Calculated properties

PdCuSn$_2$ (space group #225)
functional: vdW-DF2
minimum optical phonon frequency ω$_{min}$ at the Γ point (imaginary modes negative): 33.41 cm-1

LiYPtSn (space group F-43m)
functional: PET-OMAD-S (machine-learned potential)
minimum optical phonon frequency ω$_{min}$ at the Γ point (imaginary modes negative): 111.9 cm-1
average lattice thermal conductivity at 300 K: 2.185 W/(m·K)
average κ$_L$ at 300 K (isotopically pure): 2.210 W/(m·K)

Ba$_6$Se$_3$TeS$_2$ (space group #12), (001)-plane biaxial strain: -1%
functional: r2SCAN
minimum optical phonon frequency ω$_{min}$ at the Γ point (imaginary modes negative): 49.72 cm-1
mean clamped-ion dielectric constant: 4.788
isotropically averaged refractive index n(λ → ∞): 2.188

NiAs-type aluminum phosphide
functional: PBEsol
minimum optical phonon frequency ω$_{min}$ at the Γ point (imaginary modes negative): 187.8 cm-1

Zn$_7$SeTe$_6$ (space group #160)
functional: PET-OMAD-S (machine-learned potential)
minimum optical phonon frequency ω$_{min}$ at the Γ point (imaginary modes negative): 23.21 cm-1
average lattice thermal conductivity at 300 K: 10.62 W/(m·K)
κ$_{ph}$(300 K) perpendicular to the c axis: 10.72 W/(m·K)
κ$_L$ along the c axis at 300 K: 10.41 W/(m·K)
average κ$_L$ at 300 K (isotopically pure): 10.95 W/(m·K)

Lu$_2$BiPO$_6$ (space group #160)
functional: r2SCAN
minimum optical phonon frequency ω$_{min}$ at the Γ point (imaginary modes negative): 56.64 cm-1
mean clamped-ion dielectric constant: 3.602
isotropically averaged refractive index n(λ → ∞): 1.898
double refraction (n$_e$ − n$_o$): -0.030

Sc$_2$MnAuC (space group #123), at 2 GPa
functional: HSE06
remark: not the ground state
minimum optical phonon frequency ω$_{min}$ at the Γ point (imaginary modes negative): 83.96 cm-1

CsScS$_2$O$_8$ (space group #164)
functional: PBEsol
minimum optical phonon frequency ω$_{min}$ at the Γ point (imaginary modes negative): -71.55 cm-1
mean clamped-ion dielectric constant: 2.644
isotropically averaged refractive index n(λ → ∞): 1.626
double refraction (n$_e$ − n$_o$): -0.049
measured: CsScS2O8 (trigonal, anhydrous alum type, P321): refractive index = 1.56 (single crystal, at 589 nm, in the basal plane)